Relaxed structures from a DFT study of interstitial O near the interface of amorphous SiO2 on amorphous InGaZnO4

They can include metastable forms and reference structures, such as a clean host or a free molecule. Learned potentials proposed many of the starting structures, and made any amorphous part.

A periodic cell (Ga40In40O301Si70Zn40, charge -1, net moment 1 μB), relaxed in HSE06:
491
Lattice="11 11 0 -11 11 0 0 0 26.3236" pbc="T T T"
O -6.283 10.309 0.046
O -4.135 4.537 0.056
O -3.404 9.952 0.149
Si -1.711 10.07 0.078
Si 9.287 10.069 0.082
O 4.707 10.309 0.063
O 7.596 9.953 0.17
O -1.284 11.545 0.393
O 9.719 11.545 0.389
O -4.319 12.884 0.402
O 6.679 12.881 0.394
O 1.555 7.468 0.518
O 1.545 18.479 0.545
Zn 0.434 5.794 0.594
Zn -2.193 13.143 0.608
Zn 8.813 13.145 0.586
O -6.385 14.752 0.572
O 4.616 14.764 0.558
Zn 0.422 16.798 0.592
O 2.14 2.472 0.73
Ga -4.751 11.14 0.709
Ga 6.245 11.143 0.713
O 2.144 13.479 0.721
O -8.912 10.421 0.818
O 2.072 10.418 0.81
In -5.613 5.796 0.944
In 5.378 5.788 0.931
O -1.466 6.036 1.023
O -1.481 17.036 1.018
O -4.332 7.437 1.099
O 6.65 7.433 1.119
O -1.014 9.044 1.149
O -1.022 20.044 1.159
In -2.368 7.602 1.888
Ga 0.942 8.733 1.901
In -2.381 18.6 1.892
Ga 0.933 19.732 1.915
Zn 2.986 3.86 1.979
Zn 2.984 14.863 1.975
O -1.957 3.214 2.172
O 1.049 4.722 2.187
In -9.106 11.994 2.207
In 1.888 11.995 2.201
O -1.963 14.222 2.186
O 1.043 15.725 2.186
O -4.948 10.775 2.474
O 6.047 10.777 2.479
O 4.314 5.404 2.686
Zn -6.386 9.386 2.73
Zn 4.612 9.386 2.731
O 4.311 16.402 2.686
O -8.28 8.467 2.846
O 2.716 8.466 2.839
Ga -0.32 3.604 2.86
Ga -0.321 14.606 2.865
O -0.025 7.494 3.082
O 0.738 10.252 3.128
O -0.032 18.49 3.086
O 0.742 21.252 3.129
O -5.01 13.84 3.192
O 5.985 13.832 3.183
O 0.426 1.999 3.302
O -7.492 10.937 3.334
O 3.497 10.937 3.332
O 0.421 12.998 3.301
O -7.883 13.526 3.438
O 3.109 13.527 3.435
Zn -3.147 13.507 3.497
Zn 7.851 13.499 3.477
O -2.828 8.569 3.646
O 8.163 8.561 3.658
Zn 3.658 6.994 3.759
Ga -5.445 15.511 3.804
Ga 5.553 15.502 3.8
Zn 3.661 17.994 3.76
O -3.986 5.609 3.91
Zn 0.802 5.907 3.892
Zn -3.588 10.313 3.859
Zn 7.405 10.308 3.864
O -3.983 16.616 3.924
Zn 0.799 16.907 3.899
In -5.968 12.2 4.009
In 5.025 12.196 4.008
Ga -8.761 9.855 4.165
Ga 2.232 9.851 4.163
O 8.552 11.844 4.248
O -5.854 8.208 4.26
O 5.135 8.21 4.263
O -2.446 11.848 4.257
O -0.645 4.532 4.484
O -0.642 15.527 4.496
In -0.362 0.621 4.657
In -0.363 11.621 4.661
Zn -4.154 7.402 4.841
In -1.041 8.171 4.777
In -1.044 19.175 4.777
O 2.413 6.135 4.939
Zn 6.838 7.403 4.862
O 2.415 17.133 4.936
Ga -8.437 13.205 5.176
Ga 2.555 13.203 5.174
O -4.846 10.886 5.26
O 6.142 10.882 5.259
In -2.587 4.959 5.375
O -9.25 11.557 5.383
O 1.739 11.556 5.391
In -2.581 15.961 5.38
O -6.231 15.591 5.465
O 4.762 15.58 5.458
O -3.688 14.184 5.584
O 7.302 14.179 5.572
O -8.349 9.011 5.707
O 2.63 9.011 5.711
O -0.438 9.841 5.722
O -0.421 20.839 5.714
O -2.418 6.972 5.803
O -2.404 17.969 5.821
O -6.738 12.884 5.893
O 4.252 12.881 5.892
Zn -5.937 9.312 5.972
Zn 5.052 9.313 5.977
O 0.188 7.019 6.11
O 0.195 18.019 6.1
O 1.873 3.567 6.244
O 1.866 14.566 6.246
O -0.875 1.881 6.292
Zn -0.118 3.674 6.324
Ga 3.153 4.983 6.292
O -0.88 12.872 6.311
Zn -0.123 14.668 6.341
Ga 3.149 15.978 6.288
In -3.052 12.278 6.371
In 7.951 12.283 6.362
Ga 1.889 7.532 6.531
Ga 1.896 18.534 6.52
Ga 5.65 14.536 6.743
Ga -5.341 14.549 6.752
O 6.242 7.957 6.949
O -4.759 7.963 6.965
In -8.978 10.493 7.247
O -1.536 4.804 7.268
In 2.003 10.487 7.257
O -1.542 15.803 7.286
O -2.807 10.524 7.439
O 8.201 10.515 7.399
O 3.002 17.384 7.443
O 2.989 6.38 7.453
Ga -0.958 6.624 7.532
Ga -0.966 17.636 7.516
Zn -0.943 9.831 7.602
O -6.736 10.164 7.555
O 4.245 10.155 7.562
Ga -6.478 11.987 7.636
Ga 4.503 11.977 7.635
O 6.131 12.846 7.585
O -4.854 12.862 7.593
Zn -0.938 20.837 7.594
O -4.392 4.923 7.658
O -4.392 15.931 7.683
Ga -3.455 8.861 7.881
Ga 7.542 8.867 7.865
O -6.996 14.901 7.894
O 3.997 14.894 7.895
O 2.742 12.274 8.149
O -1.769 8.129 8.249
O 1.591 8.624 8.188
O -8.238 12.275 8.154
O -1.769 19.138 8.248
O 1.601 19.627 8.171
Zn -0.625 1.671 8.332
Zn -0.625 12.667 8.349
Zn -5.269 6.63 8.394
Zn 5.737 6.647 8.413
O -10.661 11.004 8.411
O 0.324 10.991 8.449
O -2.503 13.249 8.447
O 8.493 13.247 8.409
Ga 2.41 3.025 8.464
Ga 2.4 14.024 8.465
Ga -3.024 4.042 8.598
Ga -3.019 15.055 8.617
O 0.578 3.264 8.733
O 0.568 14.27 8.739
O 0.385 6.158 8.801
O 0.386 17.166 8.78
In 2.314 6.973 9.416
Ga -4.184 12.51 9.402
Ga 6.795 12.513 9.383
In 2.32 17.972 9.396
O -6.619 7.642 9.492
O 4.373 7.641 9.495
O -4.128 9.145 9.588
O 6.857 9.147 9.562
Ga -0.194 4.671 9.68
In -6.223 9.629 9.684
In 4.763 9.625 9.711
O -5.947 11.729 9.654
O 5.022 11.729 9.657
Ga -0.2 15.694 9.673
Zn -6.163 15.095 9.834
Zn 4.834 15.081 9.832
O -2.028 4.906 9.904
O -4.365 14.328 9.925
O 6.631 14.325 9.906
O -2.032 15.914 9.938
Zn 0.944 9.648 10.008
Zn 0.943 20.642 9.972
O -7.853 14.02 10.244
O 3.124 14.019 10.25
O -4.658 6.155 10.422
O -4.654 17.175 10.456
O 3.526 5.558 10.577
O 3.534 16.557 10.562
O -8.101 10.13 10.691
O 2.872 10.131 10.736
O -0.677 10.366 10.85
O 10.32 10.378 10.768
O -3.316 11.747 10.828
O 7.681 11.738 10.769
In -2.637 9.722 10.89
In 8.365 9.724 10.865
In -7.818 12.122 11.006
In 3.187 12.124 11.015
O 1.412 7.992 11.107
O 1.42 18.994 11.066
Ga -3.031 5.822 11.219
O 0.563 4.96 11.336
Ga -6.175 6.731 11.309
Ga 4.812 6.734 11.334
O 0.56 15.981 11.33
Ga -3.019 16.877 11.256
O -1.197 2.517 11.393
O -1.198 13.518 11.443
Zn 2.397 4.268 11.536
Zn 2.391 15.298 11.523
O -1.977 7.245 11.684
O -1.948 18.282 11.715
Ga -0.371 0.903 11.806
In 7.774 13.603 11.83
In -3.226 13.675 11.813
O 1.319 1.634 11.949
Ga -0.383 11.906 11.863
O -6.196 8.483 12.05
O 1.317 12.587 11.995
O 4.753 8.487 12.059
O -5.238 13.523 12.35
O 5.734 13.491 12.316
In 0.166 6.886 12.369
In 0.156 17.933 12.361
Zn -0.409 3.808 12.63
O -3.374 4.605 12.556
Zn -0.411 14.856 12.632
O -3.355 15.641 12.584
In -8.234 8.89 12.672
O 7.575 9.465 12.724
In 2.735 8.91 12.756
O -3.396 9.483 12.797
O 4.599 5.706 13.079
O 3.646 12.128 13.075
O -7.344 12.171 13.061
O 4.611 16.719 13.072
O 10.034 11.03 13.342
O 2.238 17.865 13.343
O 2.225 6.857 13.398
O -1.038 11.032 13.415
O 2.488 4.168 13.464
Zn -2.456 7.891 13.523
Ga -5.201 9.198 13.529
Ga 5.806 9.208 13.502
Si 5.171 12.532 13.526
Si -5.833 12.56 13.539
O 2.503 15.184 13.453
O -9.5 10.193 13.575
O -5.034 11.142 13.641
O 5.984 11.135 13.645
Zn -2.401 19.03 13.605
O -0.739 5.467 13.658
O -0.571 8.371 13.708
Zn -3.059 11.201 13.736
O -0.707 16.505 13.675
O -0.479 19.428 13.722
O 1.396 10.113 13.763
Si 3.152 5.614 13.903
Zn 7.997 11.1 13.871
O 8.252 13.053 13.925
In -4.986 15.248 13.912
In 6.006 15.221 13.881
Si 3.158 16.64 13.885
In 1.917 2.025 13.986
O -2.733 13.089 13.998
In 1.956 13.084 13.988
O -0.111 13.678 14.144
Si 0.005 20.935 14.116
O -0.124 2.644 14.154
Si -0.137 9.863 14.151
O -4.262 7.791 14.427
O 6.689 7.768 14.373
O -6.85 9.209 14.515
O 4.159 9.273 14.52
O 5.161 13.549 14.754
O -5.8 13.55 14.786
Si -1.538 2.462 14.955
Si -1.5 13.54 14.973
Si -1.228 5.38 15.196
Si -1.23 16.455 15.2
O -2.308 6.586 15.446
O 8.538 9.953 15.427
O -2.319 17.654 15.42
O -1.912 3.955 15.506
O -4.649 5.332 15.503
O 3.454 5.646 15.489
O -1.894 15.018 15.522
O -4.614 16.344 15.536
O 3.4 16.706 15.48
Si -3.949 6.729 15.634
Si -3.968 17.775 15.617
O -0.619 10.016 15.707
O -0.156 21.207 15.691
O -8.812 13.046 15.947
O 2.112 13.082 15.958
O -1.408 1.411 16.142
O 0.058 5.588 16.136
Si -6.888 9.719 16.066
Si 4.154 9.768 16.079
O -1.258 12.535 16.213
O 0.026 16.67 16.172
O -5.572 10.634 16.267
O 5.503 10.622 16.342
O -8.198 10.544 16.468
O 2.84 10.613 16.46
O -3.081 10.765 16.508
Si 9.504 10.811 16.56
Si -1.476 10.997 16.657
Si 3.635 5.149 17.023
O 6.66 7.45 17.037
O 4.363 14.806 17.034
Si 3.573 16.185 17.006
O -4.309 7.391 17.061
O -6.719 8.507 17.106
O 4.222 8.517 17.087
Si -8.471 12.023 17.11
Si 2.483 12.062 17.113
O -6.537 14.786 17.093
O 7.949 10.861 17.277
Si -4.465 11.209 17.267
O -4.62 12.812 17.426
O 6.25 12.898 17.422
Si 6.444 11.294 17.477
O 2.14 4.97 17.64
Si 0.595 5.433 17.634
O 2.092 16.017 17.655
Si 0.553 16.5 17.669
Si -5.704 7.521 17.872
Si 5.27 7.569 17.861
Si -5.987 13.547 17.936
Si 4.911 13.621 17.95
O 4.473 6.174 17.962
O 10.206 10.57 18.038
O -7.133 12.421 17.958
O 3.73 12.525 18.041
O 4.452 17.159 17.959
O 1.252 11.926 18.146
O -1.056 10.725 18.183
O -9.615 12.004 18.238
O 0.482 6.911 18.302
O 0.465 17.969 18.346
O -0.341 4.414 18.473
O -0.391 15.475 18.506
O -4.564 10.555 18.748
Si 0.003 0.61 18.942
O 6.007 10.799 18.955
Si -0.04 11.66 19.031
O -0.899 1.938 19.213
O -5.247 8.088 19.328
O 5.7 8.178 19.309
O -0.894 13 19.331
O -5.651 14.076 19.439
O 5.298 14.185 19.419
O 2.523 19.092 19.627
Si -0.62 3.428 19.721
O 2.48 7.996 19.686
Si 1.019 7.295 19.757
Si -0.665 14.521 19.777
Si 1.08 18.366 19.767
Si -5.177 9.614 19.901
Si 5.676 9.655 20.006
O -6.716 9.941 20.307
O 3.116 4.082 20.43
O 0.4 10.946 20.4
O -10.664 10.989 20.398
O 0.024 8.335 20.499
O 4.162 9.853 20.541
O 3.079 15.016 20.519
O -1.862 3.972 20.637
O 1.165 5.944 20.621
O 1.289 17.015 20.615
O 0.107 19.366 20.571
O 0.678 3.39 20.686
O 0.619 14.497 20.743
Si -6.317 14.829 20.678
Si 4.665 14.879 20.7
O -1.929 15.034 20.675
Si -7.726 8.818 20.869
O -5.678 16.3 20.926
O 5.222 16.387 20.889
Si 3.192 8.665 20.983
Si 1.728 4.519 21.103
Si 1.721 15.571 21.149
Si 0.521 9.645 21.328
O -4.352 9.786 21.274
O 6.61 9.78 21.312
Si 0.578 20.723 21.332
O -8.86 9.558 21.747
O 3.95 7.494 21.805
O -6.994 7.668 21.756
O 2.022 9.349 21.857
O -6.115 13.96 22.026
O 4.966 14.018 22.031
Si 5.002 6.322 22.13
Si -6.038 6.418 22.096
Si -2.18 3.927 22.217
Si -2.238 14.931 22.257
O -4.583 6.966 22.473
O 6.42 6.973 22.493
O -3.53 14.009 22.528
O 7.543 13.999 22.523
O -0.331 9.894 22.648
O 1.915 4.666 22.697
O 1.844 15.722 22.746
O -0.238 20.875 22.699
O -2.166 8.041 22.829
Si -4.351 10.347 22.806
Si 6.682 10.368 22.826
O -2.134 19.036 22.828
O -2.48 5.407 22.851
O -5.021 11.812 22.907
O 6.027 11.842 22.944
O -2.507 16.398 22.937
O -0.859 3.429 23.004
Si -4.96 13.409 23.002
Si 6.104 13.44 23.007
O -0.917 14.397 23.017
O 8.266 10.59 23.121
Si -3.164 6.836 23.181
O -2.787 10.592 23.167
Si -3.159 17.862 23.209
O 4.31 16.563 23.338
O 4.381 5.465 23.383
Si -1.66 9.476 23.405
Si 9.389 9.476 23.396
Si 2.904 5.01 23.909
O -5.019 9.342 23.856
O 6.022 9.378 23.894
Si 2.88 16.04 23.923
O -5.27 13.878 24.524
O 5.788 13.945 24.518
Si -0.472 3.449 24.575
Si -0.484 14.442 24.579
O 2.36 6.315 24.723
O 0.682 2.353 24.846
O 2.924 3.659 24.809
O -3.405 6.847 24.798
O 0.69 13.364 24.833
O 2.944 14.66 24.784
O 2.341 17.306 24.79
O -3.396 17.892 24.824
O -1.332 9.399 24.975
O -1.338 20.399 24.979
O -8.193 9.059 25.09
O 2.813 9.062 25.079
O -8.078 11.891 25.112
O 2.925 11.893 25.111
O -0.144 4.935 25.178
O -0.158 15.934 25.171
O -1.907 3.185 25.322
O -1.906 14.178 25.347
Si 2.194 2.336 25.438
Si 2.204 13.345 25.427
In -4.811 8.409 25.617
In 6.19 8.414 25.636
In -2.318 5.256 25.692
Si 2.746 7.551 25.702
In -2.326 16.258 25.68
Si 2.742 18.559 25.736
Si -7.878 10.457 25.895
Si 3.118 10.457 25.894
Si -5.089 14.203 26.094
Si 5.927 14.217 26.102
O -6.702 7.271 26.204
O 4.299 7.26 26.18
O -4.161 15.54 26.319

A periodic cell (Ga40In40O301Si70Zn40, charge -2), relaxed in HSE06:
491
Lattice="11 11 0 -11 11 0 0 0 26.3236" pbc="T T T"
O -6.29 10.309 0.048
O -4.14 4.534 0.061
O -3.408 9.947 0.139
Si -1.714 10.07 0.07
Si 9.286 10.064 0.069
O 4.704 10.31 0.055
O 7.594 9.95 0.158
O -1.295 11.548 0.382
O 9.715 11.541 0.377
O -4.326 12.881 0.389
O 6.672 12.878 0.389
O 1.559 7.463 0.519
O 1.544 18.475 0.548
Zn 0.435 5.792 0.594
Zn -2.2 13.147 0.609
Zn 8.808 13.138 0.589
O -6.39 14.749 0.563
O 4.61 14.763 0.562
Zn 0.419 16.794 0.597
O 2.135 2.467 0.727
Ga -4.753 11.137 0.704
Ga 6.242 11.138 0.711
O 2.144 13.473 0.725
O -8.919 10.416 0.816
O 2.072 10.412 0.812
In 5.377 5.786 0.931
In -5.613 5.794 0.955
O -1.464 6.034 1.027
O -1.482 17.033 1.019
O -4.327 7.433 1.09
O 6.655 7.427 1.11
O -1.012 9.048 1.14
O -1.023 20.04 1.146
In -2.361 7.606 1.883
Ga 0.956 8.732 1.906
In -2.377 18.598 1.895
Ga 0.933 19.728 1.916
Zn 2.982 3.858 1.976
Zn 2.98 14.861 1.985
O -1.963 3.21 2.171
O 1.048 4.717 2.182
In -9.107 11.99 2.207
In 1.895 11.99 2.209
O -1.964 14.219 2.189
O 1.042 15.72 2.186
O -4.942 10.77 2.469
O 6.05 10.769 2.475
O 4.313 5.399 2.682
Zn -6.381 9.383 2.733
Zn 4.622 9.382 2.75
O 4.309 16.396 2.691
O -8.279 8.463 2.846
O 2.724 8.464 2.843
Ga -0.324 3.601 2.858
Ga -0.319 14.599 2.867
O -0.021 7.496 3.079
O 0.749 10.249 3.132
O -0.034 18.489 3.085
O 0.744 21.248 3.127
O -5.009 13.832 3.186
O 5.98 13.823 3.18
O 0.419 1.993 3.292
O -7.489 10.933 3.327
O 3.503 10.935 3.338
O 0.417 12.987 3.295
O -7.885 13.522 3.431
O 3.107 13.525 3.449
Zn -3.143 13.507 3.51
Zn 7.85 13.501 3.487
O -2.823 8.573 3.635
O 8.168 8.565 3.654
Zn 3.662 6.989 3.765
Ga -5.441 15.506 3.797
Ga 5.551 15.492 3.806
Zn 3.658 17.991 3.764
O -3.987 5.597 3.898
Zn 0.8 5.904 3.894
Zn -3.581 10.315 3.861
Zn 7.407 10.308 3.869
O -3.98 16.611 3.914
Zn 0.794 16.907 3.909
In -5.964 12.193 4.008
In 5.03 12.191 4.022
Ga 2.238 9.85 4.175
Ga -8.759 9.855 4.164
O 8.552 11.842 4.25
O -5.851 8.2 4.256
O 5.141 8.199 4.272
O -2.438 11.846 4.264
O -0.647 4.534 4.477
O -0.635 15.52 4.495
In -0.361 0.62 4.657
In -0.352 11.618 4.67
Zn -4.152 7.396 4.823
In -1.043 8.164 4.778
In -1.043 19.18 4.781
O 2.414 6.128 4.933
Zn 6.843 7.399 4.87
O 2.419 17.123 4.936
Ga -8.431 13.204 5.173
Ga 2.572 13.199 5.196
O -4.848 10.875 5.255
O 6.136 10.868 5.256
In -2.593 4.958 5.382
O -9.243 11.555 5.375
O 1.753 11.553 5.404
In -2.577 15.958 5.377
O -6.226 15.584 5.457
O 4.769 15.574 5.465
O -3.676 14.178 5.572
O 7.303 14.171 5.564
O -8.344 9.006 5.703
O 2.644 9.004 5.715
O -0.424 9.831 5.715
O -0.412 20.841 5.715
O -2.435 6.974 5.783
O -2.403 17.962 5.801
O -6.734 12.877 5.887
O 4.27 12.882 5.913
Zn -5.927 9.303 5.977
Zn 5.057 9.306 5.999
O 0.186 7.009 6.109
O 0.202 18.015 6.094
O 1.879 3.567 6.236
O -0.869 1.889 6.28
Zn -0.11 3.683 6.325
Ga 3.159 4.984 6.29
O -0.866 12.873 6.315
O 1.876 14.564 6.258
Zn -0.112 14.671 6.348
Ga 3.159 15.978 6.296
In -3.035 12.28 6.381
In 7.962 12.288 6.371
Ga 1.884 7.533 6.538
Ga 1.899 18.534 6.526
Ga 5.649 14.518 6.756
Ga -5.333 14.554 6.753
O -4.756 7.96 6.976
O 6.257 7.962 6.961
In -8.961 10.493 7.242
O -1.531 4.804 7.255
In 2.036 10.484 7.277
O -1.531 15.804 7.278
O -2.785 10.513 7.424
O 8.206 10.516 7.389
O 3.011 17.387 7.444
O 2.986 6.378 7.452
Ga -0.951 17.632 7.52
Ga -0.937 6.608 7.553
Zn -0.917 9.819 7.599
O -6.732 10.164 7.552
O 4.251 10.153 7.582
Ga -6.465 11.986 7.634
O 6.155 12.835 7.606
O -4.843 12.865 7.585
Zn -0.933 20.846 7.606
O -4.38 4.908 7.656
Ga 4.53 11.967 7.678
O -4.375 15.936 7.666
Ga -3.442 8.856 7.879
Ga 7.55 8.879 7.892
O -6.988 14.902 7.883
O 4.008 14.898 7.905
O -1.756 8.12 8.239
O 1.578 8.618 8.18
O -8.224 12.28 8.157
O 2.763 12.278 8.177
O -1.757 19.138 8.217
O 1.61 19.625 8.17
Zn -0.606 1.674 8.318
Zn -5.261 6.618 8.399
Zn 5.758 6.668 8.435
O -10.638 11.015 8.387
O 0.34 10.991 8.444
Zn -0.611 12.667 8.355
O -2.494 13.247 8.445
O 8.517 13.236 8.413
Ga 2.415 3.033 8.459
Ga 2.413 14.032 8.479
Ga -3.022 4.027 8.611
Ga -3.011 15.059 8.611
O 0.584 3.267 8.714
O 0.399 6.137 8.805
O 0.578 14.271 8.752
O 0.404 17.155 8.773
In 2.318 6.972 9.423
Ga -4.179 12.518 9.409
Ga 6.853 12.464 9.419
In 2.327 17.974 9.405
O -6.61 7.643 9.49
O 4.364 7.657 9.495
O 6.88 9.14 9.591
O -4.111 9.16 9.584
O -5.933 11.728 9.643
Ga -0.186 4.652 9.704
In -6.211 9.626 9.691
O 5.052 11.72 9.676
Ga -0.197 15.697 9.687
In 4.799 9.621 9.782
Zn -6.162 15.107 9.83
O -2.02 4.928 9.885
O -4.367 14.34 9.906
O 6.656 14.298 9.906
Zn 4.862 15.065 9.861
O -2.029 15.905 9.934
Zn 0.945 9.654 10.022
Zn 0.957 20.64 9.96
O -7.856 14.033 10.235
O 3.135 14.035 10.264
O -4.658 6.144 10.421
O -4.642 17.212 10.436
O 3.557 5.559 10.571
O 3.538 16.564 10.563
O -8.092 10.126 10.68
O 10.306 10.338 10.695
O 2.871 10.143 10.753
O -0.677 10.403 10.837
O 7.743 11.684 10.806
O -3.308 11.777 10.845
In -2.631 9.746 10.892
In 8.417 9.525 10.973
In -7.829 12.127 10.966
In 3.184 12.136 11.011
O 1.409 8.001 11.093
O 1.428 19.01 11.078
Ga -3.02 5.818 11.221
Ga -2.992 16.956 11.231
O 0.603 4.961 11.33
Ga -6.171 6.736 11.313
Ga 4.823 6.75 11.337
O 0.557 16.017 11.339
O -1.172 2.561 11.358
O -1.194 13.561 11.442
O -1.874 18.377 11.446
Zn 2.387 15.323 11.531
Zn 2.454 4.271 11.577
Ga -0.438 0.888 11.69
O -1.975 7.245 11.688
In 7.798 13.588 11.84
In -3.225 13.74 11.798
O 1.283 1.56 11.885
Ga -0.39 11.944 11.855
O -6.195 8.497 12.042
O 4.773 8.514 12.049
O 1.313 12.615 11.985
O 5.731 13.503 12.292
O -5.246 13.557 12.325
In 0.066 18.005 12.329
In 0.189 6.887 12.373
O -3.382 4.605 12.548
Zn -0.407 14.902 12.643
O -3.369 15.712 12.551
Zn -0.254 3.757 12.655
In -8.247 8.901 12.674
In 2.751 8.958 12.779
O 7.594 9.353 12.822
O -3.395 9.493 12.79
O -7.342 12.167 13.012
O 4.611 5.779 13.09
O 3.641 12.142 13.065
O 4.606 16.736 13.069
O 10.031 11.041 13.259
O 2.236 6.943 13.416
O -1.047 11.062 13.401
O 2.235 17.898 13.352
O 2.48 4.261 13.466
Zn -2.455 7.903 13.519
Ga -5.206 9.225 13.518
Ga 5.827 9.186 13.531
Si 5.175 12.533 13.498
Si -5.846 12.586 13.511
O 2.496 15.211 13.461
O -0.693 5.449 13.636
O -9.491 10.29 13.589
O 5.984 11.136 13.58
O -5.039 11.165 13.614
O -0.565 8.4 13.682
Zn -3.07 11.24 13.689
O -0.768 16.566 13.658
O 1.389 10.164 13.763
O -0.428 19.472 13.759
Si 3.145 5.672 13.906
Zn 7.973 11.11 13.928
O 8.245 13.063 13.901
In 6.004 15.217 13.864
In -5.013 15.278 13.883
Si 3.153 16.67 13.886
In -9.225 12.552 13.977
O -2.731 13.123 13.97
In 1.956 13.095 13.981
Si -0.144 9.891 14.135
O -0.11 13.712 14.143
Si -0.018 21.009 14.13
O -0.11 2.582 14.17
Zn -2.359 19.385 14.247
O -4.285 7.834 14.444
O -6.871 9.241 14.498
O 4.166 9.314 14.517
O 6.604 7.789 14.555
O 5.168 13.543 14.734
O -5.78 13.561 14.764
Si -1.548 2.453 14.945
Si -1.507 13.562 14.959
Si -1.225 5.381 15.156
Si -1.247 16.478 15.196
O -2.317 6.592 15.359
O 8.554 9.955 15.376
O -1.909 3.962 15.465
O -4.663 5.347 15.477
O 3.46 5.711 15.498
O -1.9 15.037 15.513
O 3.404 16.731 15.482
O -2.338 17.664 15.504
Si -3.952 6.737 15.61
O -4.595 16.279 15.556
O -0.64 10.032 15.69
Si -4.01 17.727 15.703
O -0.075 21.394 15.671
O -8.754 12.947 15.863
O 2.109 13.069 15.948
O 0.018 5.62 16.141
Si -6.882 9.705 16.066
Si 4.216 9.783 16.085
O 9.507 12.429 16.149
O 0.032 16.665 16.149
O -1.277 12.549 16.197
O -5.584 10.647 16.255
O 5.573 10.621 16.337
O -8.198 10.479 16.536
O 2.897 10.617 16.486
O -3.099 10.779 16.506
Si 9.433 10.8 16.538
Si -1.495 11.011 16.642
Si 3.599 5.161 17.015
O 4.36 14.81 17.017
Si 3.582 16.194 17
O -4.259 7.353 17.073
O -6.66 8.47 17.064
O 4.277 8.51 17.068
Si -8.475 11.993 17.099
Si 2.489 12.061 17.112
O -6.564 14.801 17.076
O 6.664 7.31 17.176
Si -4.483 11.224 17.259
O -4.636 12.827 17.417
O 6.224 12.902 17.425
O 8 10.948 17.468
Si 6.486 11.302 17.511
O 2.1 4.94 17.609
Si 0.564 5.425 17.628
O 2.098 16.032 17.649
Si 0.553 16.494 17.65
Si -5.664 7.497 17.866
Si 5.244 7.541 17.913
O -7.144 12.425 17.946
Si -6.009 13.561 17.914
Si 4.898 13.629 17.948
O 4.389 6.177 18.008
O 10.251 10.516 17.984
O 4.472 17.148 17.967
O 1.235 11.901 18.115
O 3.69 12.567 18.071
O -1.078 10.727 18.168
O -9.627 12.041 18.214
O 0.475 6.899 18.311
O 0.442 17.957 18.336
O -0.369 4.405 18.468
O -0.38 15.456 18.487
O -4.584 10.566 18.742
Si -0.009 0.583 18.89
O 5.904 10.803 18.951
Si -0.046 11.646 19.013
O -0.911 1.911 19.193
O -5.228 8.087 19.321
O -0.89 12.989 19.329
O 5.633 8.178 19.361
O -5.67 14.092 19.419
O 5.29 14.207 19.414
O 2.502 19.074 19.616
Si -0.638 3.397 19.704
O 2.459 8.001 19.707
Si 1.003 7.287 19.767
Si -0.657 14.511 19.765
Si 1.053 18.358 19.756
Si -5.189 9.614 19.89
Si 5.627 9.672 20.021
O -6.734 9.922 20.287
O 3.097 4.077 20.428
O 0.405 10.925 20.375
O -10.655 10.978 20.357
O -0.004 8.32 20.504
O 3.079 15.049 20.527
O -1.88 3.938 20.627
O 1.149 5.939 20.634
O 4.125 9.864 20.602
O 1.254 17.014 20.618
O 0.083 19.36 20.559
O 0.658 3.381 20.678
O 0.625 14.489 20.736
Si -6.333 14.835 20.662
Si 4.665 14.889 20.7
O -1.921 15.027 20.663
O 5.3 5.309 20.917
Si -7.745 8.804 20.854
O 5.241 16.389 20.899
Si 3.163 8.661 21.012
Si 1.707 4.507 21.102
Si 1.71 15.577 21.15
Si 0.495 9.635 21.322
O -4.376 9.792 21.272
O 6.589 9.802 21.309
Si 0.561 20.723 21.305
O -7.008 7.659 21.745
O -8.878 9.543 21.733
O 3.921 7.486 21.831
O 1.98 9.326 21.886
O -6.117 13.967 22.01
O 4.956 14.018 22.028
Si 4.985 6.32 22.131
Si -6.045 6.419 22.099
Si -2.191 3.918 22.206
Si -2.24 14.929 22.243
O -4.599 6.98 22.493
O 6.405 6.969 22.494
O -3.532 14.006 22.515
O 7.531 13.997 22.533
O -0.374 9.923 22.623
O 1.902 4.65 22.697
O 1.828 15.724 22.749
O -0.259 20.888 22.671
O -2.491 5.409 22.816
O -2.179 8.044 22.825
Si -4.38 10.348 22.806
Si 6.665 10.372 22.826
O -2.149 19.041 22.816
O -5.042 11.817 22.898
O -2.514 16.4 22.912
O -0.872 3.43 23.003
O 6.009 11.845 22.963
Si -4.967 13.415 22.989
Si 6.09 13.443 23.012
O -0.923 14.398 23.015
O 8.249 10.593 23.124
Si -3.169 6.831 23.175
O -2.82 10.59 23.182
Si -3.167 17.86 23.196
O 4.297 16.561 23.335
O 4.372 5.451 23.38
Si -1.682 9.482 23.4
Si 9.377 9.481 23.381
Si 2.894 5 23.905
O -5.052 9.348 23.859
O 6.009 9.373 23.89
Si 2.869 16.036 23.923
O -5.271 13.885 24.512
O 5.772 13.953 24.52
Si -0.481 3.447 24.572
Si -0.492 14.443 24.577
O 2.355 6.307 24.721
O 0.672 2.35 24.843
O 2.917 3.65 24.807
O -3.398 6.838 24.794
O 0.681 13.365 24.837
O 2.934 14.655 24.784
O 2.335 17.301 24.795
O -3.395 17.886 24.812
O -1.333 9.402 24.965
O -1.338 20.4 24.963
O -8.196 9.053 25.091
O 2.809 9.057 25.078
O -8.088 11.884 25.108
O 2.912 11.888 25.11
O -0.151 4.932 25.177
O -0.164 15.935 25.169
O -1.913 3.183 25.324
O -1.914 14.18 25.345
Si 2.185 2.329 25.436
Si 2.196 13.341 25.431
In -4.813 8.402 25.611
In 6.191 8.41 25.631
In -2.322 5.251 25.703
Si 2.745 7.544 25.698
In -2.33 16.261 25.68
Si 2.74 18.554 25.739
Si -7.883 10.453 25.895
Si 3.115 10.452 25.893
Si -5.094 14.202 26.084
Si 5.919 14.216 26.105
O -6.703 7.265 26.205
O 4.3 7.253 26.172
O -4.164 15.538 26.315
